DFT results

a-SiO2 of ordinary density, built by bond switching, containing one interstitial Ir atom, total charge -1, EF halfway between the band edges, sample mean over cells with the metal at each cell's lowest-energy site / DD-PBE0 on r2SCAN geometries (remark: not checked against measurements; the glass is a bond-switching model) / solution energy referenced to the isolated Ir atom 0.69 eV
MoN (space group Pnma), Zr-for-Mo substitution / RPBE on r2SCAN geometries (remark: not checked against measurements; the perfect host can distort, which makes this less sure) / Zr impurity formation energy, referenced to bulk Zr and bulk Mo -1.81 eV
Ni2Si (space group Pnma), V on Si's site / RPBE on r2SCAN geometries (remark: not checked against measurements) / V impurity formation energy, referenced to bulk V and bulk Si 1.45 eV
TaN (space group P-62m), Pt-for-Ta substitution, most favorable crystallographically distinct site, rich conditions limited only by the pure elements or spontaneous vacancies, no other intermetallics or compounds included / RPBE on r2SCAN geometries (remark: not checked against measurements; may not be converged with the cell's size) / Pt impurity formation energy in the Ta-rich limit, referenced to bulk Pt 3.81 eV / Pt impurity formation energy in the N-rich limit, referenced to bulk Pt 1.84 eV
ScAl (space group Pm-3m), vanadium-for-Al substitution / r2SCAN (remark: not checked against measurements) / V impurity formation energy, referenced to bulk V and bulk Al 0.33 eV
NbB2 (space group P6/mmm), Al interstitial / r2SCAN (remark: not checked against measurements; the ideal crystal is unstable in this method; it pushes an atom of B off its site) / solution energy of Al relative to bulk Al 7.97 eV
Hf (space group P63/mmc), Pd at a substitutional site / RPBE on r2SCAN geometries (remark: not checked against measurements) / solution energy of Pd relative to bulk Pd -0.54 eV
HfB2 (space group P6/mmm), Be-for-Hf substitution / r2SCAN (remark: not checked against measurements; may not be converged with the cell's size) / Be impurity formation energy, referenced to bulk Be and bulk Hf 4.36 eV
Mo3Al (space group Pm-3n), Ag-for-Al substitution / optB86b-vdW on r2SCAN geometries (remark: not checked against measurements) / Ag impurity formation energy, referenced to bulk Ag and bulk Al 2.35 eV
Ti2CN (space group I41/amd), Re-for-Ti substitution, atomically ordered alloy / r2SCAN (remark: not checked against measurements) / Re impurity formation energy, referenced to bulk Re and bulk Ti 3.62 eV
Ni3Si (space group Pm-3m), interstitial V / r2SCAN (remark: not checked against measurements; it pushes an atom of Ni off its site) / solution energy of V relative to bulk V 3.95 eV
MoP (space group P-6m2), Ni-for-Mo substitution, Δμi ≤ 0 and vacancy E_f ≥ 0 as the only bounds on the rich limits, no limits from other compounds / RPBE on r2SCAN geometries (remark: not checked against measurements) / Ni impurity formation energy in the Mo-rich limit, referenced to bulk Ni 1.47 eV / Ni impurity formation energy in the P-rich limit, referenced to bulk Ni 0.22 eV
ZrC (space group Fm-3m), Ta-for-Zr substitution / optB86b-vdW on r2SCAN geometries (remark: not checked against measurements) / Ta impurity formation energy, referenced to bulk Ta and bulk Zr 0.22 eV
Ni2Al3 (space group P-3m1), Ca-for-Ni substitution / PBEsol on r2SCAN geometries (remark: not checked against measurements) / Ca impurity formation energy, referenced to bulk Ca and bulk Ni 4.57 eV
Ta2AlC (space group P63/mmc), Pt-for-Al substitution / r2SCAN (remark: not checked against measurements) / Pt impurity formation energy, referenced to bulk Pt and bulk Al -0.26 eV
Re (space group P63/mmc), O interstitial, lowest-energy site, O coordinated by 4 Re, relative to gas-phase O2 / PBEsol on rescaled r2SCAN geometries (remark: the same calculation in r2SCAN missed its lab check on heats of solution) / solution energy without ZPE correction 0.09 eV / energy of dissolution (r2SCAN ZPVE included) 0.17 eV